First-principles data

[r²SCAN] (PH4)(HF2) in #113: density = 1.65 g/cc, ΔE vs. competing phases = 35 meV/atom, cohesive energy = 2.95 eV atom⁻¹
[PBE] YMn3Co3P4 in #187: density = 6.90 g/cc, ΔE vs. competing phases = 29 meV/atom, cohesive energy = 4.87 eV atom⁻¹, N(E_F) = 0.81 per eV per atom
[r²SCAN] NaLaBe4N4 in #97: density = 3.82 g/cc, cohesive energy = 5.07 eV atom⁻¹
[r²SCAN] Hf5Sn3 in #193: density = 11.88 g/cc, ΔE vs. competing phases = -39 meV/atom, cohesive energy = 5.63 eV atom⁻¹, N(E_F) = 0.45 per eV per atom
[PBE] CsCl-type LiPd in Pm-3m: density = 7.02 g/cc, cohesive energy = 3.08 eV atom⁻¹, N(E_F) = 0.34 per eV per atom
[PBE] Y2O2(CN2) in P63/mmc: density = 4.19 g/cc, cohesive energy = 6.89 eV atom⁻¹
[r²SCAN] Ba2YTaO6 in Fm-3m: density = 7.03 g/cc, ΔE vs. competing phases = -84 meV/atom, cohesive energy = 6.80 eV atom⁻¹
[r²SCAN] Sr4Ni3O9 in P-6: density = 5.34 g/cc, cohesive energy = 4.95 eV atom⁻¹
[r2SCAN+rVV10] La3Au3As4 in #12: density = 8.55 g/cc, ΔE vs. competing phases = 25 meV/atom, cohesive energy = 4.72 eV atom⁻¹, N(E_F) = 0.14 per eV per atom
[r2SCAN+U] CsCoFeO4 in #159: density = 4.05 g/cc
[PBE] pyrargyrite Ag3SbS3: density = 5.41 g/cc, ΔE vs. competing phases = 2 meV/atom, cohesive energy = 2.92 eV atom⁻¹ [measured: density 5.8 g/cm³ (pyrargyrite, specific gravity, rounded)]
[r²SCAN] CaF2 in P42/mnm, no spin: density = 2.73 g/cc, cohesive energy = 5.44 eV atom⁻¹ [measured: CaF2 (CaF2 type, Fm-3m): density 3.18 g/cm³; CaF2 (Fm-3m): cohesive energy 372.6 kcal/mol]